Calculations on wurtzite ZnO with Sn on 2.08% of the cation sites and compensating vacancies on 2.08% of the cation sites (stress-free, one quasi-random Zn46SnO48 cell, single domain) with r2SCAN+rVV10 (remark: not checked against measurements) yield an elastic constant C11 of 198 GPa, an elastic constant C12 of 127 GPa, an elastic constant C13 of 107 GPa, an elastic constant C33 of 189 GPa and an elastic constant C44 of 36 GPa.
Calculations on polar orthorhombic (Pca21) HfO2 with N on 1.56% of the anion sites and H on 1.56% of the anion sites (stress-free, Hf32O62NH cell, single domain, axis 1 the long one and 3 along the polarization as counted from fluorite) with HSE06 (remark: not checked against measurements) yield an elastic constant C11 of 387 GPa, an elastic constant C22 of 420 GPa, an elastic constant C33 of 419 GPa, an elastic constant C23 of 135 GPa, an elastic constant C13 of 110 GPa and an elastic constant C12 of 146 GPa.
With HSE06, we obtain for V,N-codoped polar orthorhombic ZrO2 (Pca2₁) with V on 3.12% of cation sites and N on 1.56% of anion sites (stress-free, one Zr31VO63N SQS, monodomain, 1 = long axis, 3 = polarization direction with fluorite as the nonpolar reference) (remark: not checked against measurements) an elastic constant C11 of 316 GPa, an elastic constant C22 of 391 GPa, an elastic constant C33 of 390 GPa, an elastic constant C23 of 128 GPa, an elastic constant C13 of 90 GPa and an elastic constant C12 of 120 GPa.
Calculations on zinc- and germanium-codoped wurtzite GaN, with 12.5% and 12.5% of cation sites occupied, respectively (zero stress, single Ga36Zn6Ge6N48 SQS, monodomain state) with PBEsol (remark: not checked against measurements) yield an elastic constant C11 of 328 GPa, an elastic constant C12 of 125 GPa, an elastic constant C13 of 92 GPa, an elastic constant C33 of 362 GPa and an elastic constant C44 of 86 GPa.
Calculations on Al,H-codoped polar orthorhombic ZrO2 (Pca2₁) with Al on 6.25% of cation sites and H on 3.12% of anion sites (stress-free, one Zr30Al2O62H2 SQS, monodomain, 1 = long axis, 3 = polarization direction with fluorite as the nonpolar reference) with HSE06 (remark: not checked against measurements) yield an elastic constant C11 of 327 GPa, an elastic constant C22 of 386 GPa, an elastic constant C33 of 374 GPa, an elastic constant C23 of 127 GPa, an elastic constant C13 of 95 GPa and an elastic constant C12 of 128 GPa.
Calculations on wurtzite ZnO with Mn on 4.17% of the cation sites (stress-free, one quasi-random Zn46Mn2O48 cell, single domain) with HSE06 (remark: not checked against measurements) yield an elastic constant C11 of 210 GPa, an elastic constant C12 of 120 GPa, an elastic constant C13 of 105 GPa, an elastic constant C33 of 216 GPa and an elastic constant C44 of 42 GPa.
With PBEsol, we obtain for wurtzite GaN with Zn on 25% of the cation sites and Ge on 25% of the cation sites (stress-free, one quasi-random Ga24Zn12Ge12N48 cell, single domain) (remark: not checked against measurements) an elastic constant C11 of 315 GPa, an elastic constant C12 of 122 GPa, an elastic constant C13 of 92 GPa, an elastic constant C33 of 357 GPa and an elastic constant C44 of 83 GPa.
With r2SCAN+rVV10, we obtain for polar orthorhombic (Pca21) Hf0.75Zr0.25O2 with Al on 6.25% of the cation sites and compensating vacancies on 1.56% of the O sites (stress-free, one quasi-random Hf23Zr7Al2O63 cell, single domain, axis 1 the long one and 3 along the polarization as counted from fluorite) (remark: not checked against measurements) an elastic constant C11 of 332 GPa, an elastic constant C22 of 394 GPa, an elastic constant C33 of 401 GPa, an elastic constant C23 of 133 GPa, an elastic constant C13 of 98 GPa and an elastic constant C12 of 130 GPa.
With r2SCAN+rVV10, we obtain for cation-codoped polar orthorhombic Hf0.5Zr0.5O2 containing Ca (3.12% of cation sites) and Ta (6.25% of cation sites) (stress-free, one Zr15Hf14Ta2CaO64 SQS, monodomain, 1 = long axis, 3 = polarization direction with fluorite as the nonpolar reference) (remark: not checked against measurements) an elastic constant C11 of 383 GPa, an elastic constant C22 of 394 GPa, an elastic constant C33 of 381 GPa, an elastic constant C23 of 128 GPa, an elastic constant C13 of 113 GPa and an elastic constant C12 of 149 GPa.
With LDA, we obtain for polar orthorhombic Hf0.75Zr0.25O2 (space group 29) with a cation-site Si fraction of 6.25% (stress-free, one Hf23Zr7Si2O64 SQS, monodomain, 1 = long axis, 3 = polarization direction with fluorite as the nonpolar reference) (remark: not checked against measurements) an elastic constant C11 of 343 GPa, an elastic constant C22 of 387 GPa, an elastic constant C33 of 387 GPa, an elastic constant C23 of 141 GPa, an elastic constant C13 of 111 GPa and an elastic constant C12 of 139 GPa.
Calculations on ferroelectric orthorhombic ZrO2 (space group Pca21) with 3.12% of the anion sites occupied by Se (at zero stress, Zr32O62Se2 supercell without domain walls, tensor axes: 1 long axis, 3 along P (P = 0 in fluorite)) with r2SCAN+rVV10 (remark: not checked against measurements) yield an elastic constant C11 of 357 GPa, an elastic constant C22 of 329 GPa, an elastic constant C33 of 323 GPa, an elastic constant C23 of 119 GPa, an elastic constant C13 of 106 GPa and an elastic constant C12 of 159 GPa.
With HSE06, we obtain for polar orthorhombic (Pca21) Hf0.5Zr0.5O2 with Sc on 12.5% of the cation sites and Mo on 6.25% of the cation sites (stress-free, one quasi-random Hf13Zr13Sc4Mo2O64 cell, single domain, axis 1 the long one and 3 along the polarization as counted from fluorite) (remark: not checked against measurements) an elastic constant C11 of 247 GPa, an elastic constant C22 of 358 GPa, an elastic constant C33 of 363 GPa, an elastic constant C23 of 104 GPa, an elastic constant C13 of 51 GPa and an elastic constant C12 of 85 GPa.
Calculations on polar orthorhombic (space group No. 29) HfO2 with Mg on 3.12% of cation sites, compensating V_O on 1.56% and uncompensated V_O on 1.56% of O sites (stress-free, one Hf31MgO62 SQS, monodomain, 1 = long axis, 3 = polarization direction with fluorite as the nonpolar reference) with r2SCAN (remark: not checked against measurements) yield an elastic constant C11 of 367 GPa, an elastic constant C22 of 394 GPa, an elastic constant C33 of 395 GPa, an elastic constant C23 of 129 GPa, an elastic constant C13 of 108 GPa and an elastic constant C12 of 140 GPa.
With r2SCAN, we obtain for polar orthorhombic (Pca21) Hf0.5Zr0.5O2 with K on 6.25% of the cation sites and compensating vacancies on 4.69% of the O sites (stress-free, one quasi-random Hf15Zr15K2O61 cell, single domain, axis 1 the long one and 3 along the polarization as counted from fluorite) (remark: not checked against measurements; a more distorted form of the stress-free polar phase is lower) an elastic constant C11 of 335 GPa, an elastic constant C22 of 325 GPa, an elastic constant C33 of 334 GPa, an elastic constant C23 of 113 GPa, an elastic constant C13 of 104 GPa and an elastic constant C12 of 127 GPa.
Calculations on cation-codoped polar orthorhombic ZrO2 containing Al (3.12% of cation sites) and V (3.12% of cation sites) (stress-free, one Zr30AlVO64 SQS, monodomain, 1 = long axis, 3 = polarization direction with fluorite as the nonpolar reference) with PBEsol (remark: not checked against measurements) yield an elastic constant C11 of 306 GPa, an elastic constant C22 of 356 GPa, an elastic constant C33 of 360 GPa, an elastic constant C23 of 122 GPa, an elastic constant C13 of 98 GPa and an elastic constant C12 of 121 GPa.
With LDA, we obtain for La,H-codoped polar orthorhombic ZrO2 (Pca2₁) with La on 3.12% of cation sites and H on 1.56% of anion sites (stress-free, one Zr31LaO63H SQS, monodomain, 1 = long axis, 3 = polarization direction with fluorite as the nonpolar reference) (remark: not checked against measurements) an elastic constant C11 of 387 GPa, an elastic constant C22 of 383 GPa, an elastic constant C33 of 363 GPa, an elastic constant C23 of 132 GPa, an elastic constant C13 of 125 GPa and an elastic constant C12 of 162 GPa.
Calculations on polar orthorhombic (Pca21) ZrO2 with Mg on 3.12% of the cation sites, compensating vacancies on 1.56% of the O sites and uncompensated vacancies on 1.56% of the O sites (stress-free, one quasi-random Zr31MgO62 cell, single domain, axis 1 the long one and 3 along the polarization as counted from fluorite) with PBEsol (remark: not checked against measurements) yield an elastic constant C11 of 344 GPa, an elastic constant C22 of 355 GPa, an elastic constant C33 of 351 GPa, an elastic constant C23 of 122 GPa, an elastic constant C13 of 110 GPa and an elastic constant C12 of 139 GPa.
With LDA, we obtain for polar orthorhombic (Pca21) HfO2 with La on 6.25% of the cation sites and H on 3.12% of the anion sites (stress-free, one quasi-random Hf30La2O62H2 cell, single domain, axis 1 the long one and 3 along the polarization as counted from fluorite) (remark: not checked against measurements) an elastic constant C11 of 393 GPa, an elastic constant C22 of 388 GPa, an elastic constant C33 of 375 GPa, an elastic constant C23 of 136 GPa, an elastic constant C13 of 127 GPa and an elastic constant C12 of 162 GPa.
With r2SCAN+rVV10, we obtain for Sc,H-codoped polar orthorhombic HfO2 (Pca2₁) with Sc on 6.25% of cation sites and H on 3.12% of anion sites (stress-free, one Hf30Sc2O62H2 SQS, monodomain, 1 = long axis, 3 = polarization direction with fluorite as the nonpolar reference) (remark: not checked against measurements) an elastic constant C11 of 400 GPa, an elastic constant C22 of 404 GPa, an elastic constant C33 of 402 GPa, an elastic constant C23 of 132 GPa, an elastic constant C13 of 117 GPa and an elastic constant C12 of 152 GPa.
Calculations on polar orthorhombic (Pca21) ZrO2 with La on 12.5% of the cation sites and Mo on 6.25% of the cation sites (stress-free, one quasi-random Zr26La4Mo2O64 cell, single domain, axis 1 the long one and 3 along the polarization as counted from fluorite) with r2SCAN+rVV10 (remark: not checked against measurements) yield an elastic constant C11 of 261 GPa, an elastic constant C22 of 322 GPa, an elastic constant C33 of 321 GPa, an elastic constant C23 of 120 GPa, an elastic constant C13 of 88 GPa and an elastic constant C12 of 110 GPa.
With PBEsol, we obtain for vacancy-compensated Ba-doped Pca2₁ Hf0.75Zr0.25O2, Ba on 6.25% of cation sites and vacancies on 3.12% of O sites (stress-free, one Hf23Zr7Ba2O62 SQS, monodomain, 1 = long axis, 3 = polarization direction with fluorite as the nonpolar reference) (remark: not checked against measurements) an elastic constant C11 of 341 GPa, an elastic constant C22 of 320 GPa, an elastic constant C33 of 329 GPa, an elastic constant C23 of 106 GPa, an elastic constant C13 of 103 GPa and an elastic constant C12 of 126 GPa.
Calculations on cation-codoped polar orthorhombic HfO2 containing La (6.25% of cation sites) and W (3.12% of cation sites) (stress-free, one Hf29La2WO64 SQS, monodomain, 1 = long axis, 3 = polarization direction with fluorite as the nonpolar reference) with LDA (remark: not checked against measurements) yield an elastic constant C11 of 385 GPa, an elastic constant C22 of 397 GPa, an elastic constant C33 of 375 GPa, an elastic constant C23 of 140 GPa, an elastic constant C13 of 127 GPa and an elastic constant C12 of 161 GPa.
With r2SCAN+rVV10, we obtain for vacancy-compensated Tb-doped Pca2₁ Hf0.5Zr0.5O2, Tb on 6.25% of cation sites and vacancies on 1.56% of O sites (stress-free, one Hf15Zr15Tb2O63 SQS, monodomain, 1 = long axis, 3 = polarization direction with fluorite as the nonpolar reference) (remark: not checked against measurements) an elastic constant C11 of 373 GPa, an elastic constant C22 of 382 GPa, an elastic constant C33 of 375 GPa, an elastic constant C23 of 125 GPa, an elastic constant C13 of 116 GPa and an elastic constant C12 of 149 GPa.
Calculations on calcium- and titanium-codoped wurtzite Al0.67Sc0.33N, with 8.33% and 8.33% of cation sites occupied, respectively (zero stress, single Al24Sc16Ti4Ca4N48 SQS, monodomain state) with r2SCAN (remark: not checked against measurements) yield an elastic constant C11 of 269 GPa, an elastic constant C12 of 147 GPa, an elastic constant C13 of 127 GPa, an elastic constant C33 of 165 GPa and an elastic constant C44 of 95 GPa.
Calculations on polar orthorhombic (Pca21) HfO2 with Sr on 6.25% of the cation sites and Nb on 12.5% of the cation sites (stress-free, one quasi-random Hf26Nb4Sr2O64 cell, single domain, axis 1 the long one and 3 along the polarization as counted from fluorite) with LDA (remark: not checked against measurements) yield an elastic constant C11 of 372 GPa, an elastic constant C22 of 385 GPa, an elastic constant C33 of 392 GPa, an elastic constant C23 of 138 GPa, an elastic constant C13 of 127 GPa and an elastic constant C12 of 152 GPa.
With r2SCAN+rVV10, we obtain for lithium- and tantalum-codoped wurtzite GaN, with 16.7% and 16.7% of cation sites occupied, respectively (zero stress, single Ga32Li8Ta8N48 SQS, monodomain state) (remark: not checked against measurements) an elastic constant C11 of 249 GPa, an elastic constant C12 of 113 GPa, an elastic constant C13 of 85 GPa, an elastic constant C33 of 187 GPa and an elastic constant C44 of 73 GPa.
With LDA, we obtain for vacancy-compensated Ga-doped Pca2₁ ZrO2, Ga on 12.5% of cation sites and vacancies on 3.12% of O sites ((111) film with εxx = εyy = 0% in the film plane, one quasirandom Zr28Ga4O62 supercell, monodomain, index 1 for the long axis, index 3 for the polarization direction relative to fluorite) (remark: not checked against measurements; the polar phase is strongly distorted) an elastic constant C11 of 304 GPa, an elastic constant C22 of 371 GPa, an elastic constant C33 of 378 GPa, an elastic constant C23 of 132 GPa, an elastic constant C13 of 112 GPa and an elastic constant C12 of 142 GPa.
With r2SCAN, we obtain for wurtzite Zn0.67Mg0.33O with Be on 4.17% of the cation sites (stress-free, one quasi-random Zn30Mg16Be2O48 cell, single domain) (remark: not checked against measurements) an elastic constant C11 of 211 GPa, an elastic constant C12 of 119 GPa, an elastic constant C13 of 106 GPa, an elastic constant C33 of 201 GPa and an elastic constant C44 of 46 GPa.
With PBEsol, we obtain for polar orthorhombic (Pca21) ZrO2 with Sr on 6.25% of the cation sites and Ta on 12.5% of the cation sites (stress-free, one quasi-random Zr26Ta4Sr2O64 cell, single domain, axis 1 the long one and 3 along the polarization as counted from fluorite) (remark: not checked against measurements) an elastic constant C11 of 311 GPa, an elastic constant C22 of 352 GPa, an elastic constant C33 of 361 GPa, an elastic constant C23 of 127 GPa, an elastic constant C13 of 106 GPa and an elastic constant C12 of 127 GPa.
With r2SCAN+rVV10, we obtain for polar orthorhombic Hf0.75Zr0.25O2 (space group 29) with a cation-site Ge fraction of 6.25% (stress-free, one Hf23Zr7Ge2O64 SQS, monodomain, 1 = long axis, 3 = polarization direction with fluorite as the nonpolar reference) (remark: not checked against measurements) an elastic constant C11 of 312 GPa, an elastic constant C22 of 391 GPa, an elastic constant C33 of 395 GPa, an elastic constant C23 of 134 GPa, an elastic constant C13 of 92 GPa and an elastic constant C12 of 119 GPa.
Calculations on cation-codoped polar orthorhombic HfO2 containing Sc (12.5% of cation sites) and W (6.25% of cation sites) (stress-free, one Hf26Sc4W2O64 SQS, monodomain, 1 = long axis, 3 = polarization direction with fluorite as the nonpolar reference) with r2SCAN (remark: not checked against measurements) yield an elastic constant C11 of 314 GPa, an elastic constant C22 of 381 GPa, an elastic constant C33 of 386 GPa, an elastic constant C23 of 119 GPa, an elastic constant C13 of 83 GPa and an elastic constant C12 of 113 GPa.
With HSE06, we obtain for cation-codoped polar orthorhombic HfO2 containing Y (6.25% of cation sites) and W (3.12% of cation sites) (stress-free, one Hf29Y2WO64 SQS, monodomain, 1 = long axis, 3 = polarization direction with fluorite as the nonpolar reference) (remark: not checked against measurements) an elastic constant C11 of 346 GPa, an elastic constant C22 of 403 GPa, an elastic constant C33 of 399 GPa, an elastic constant C23 of 128 GPa, an elastic constant C13 of 99 GPa and an elastic constant C12 of 130 GPa.